Calculated properties

DFT (PBEsol) run on α-cristobalite SiO2 (P41212) finished: energy relative to the C2/c phase = -3.03 meV atom⁻¹